Task: estimate the DFT (PBE) result for the Nb-Cr-Rh compound NbCr2Rh3 (space group Pmma, No. 51).
Answer: maximum spin magnetic moment on a single atom 2.170 μB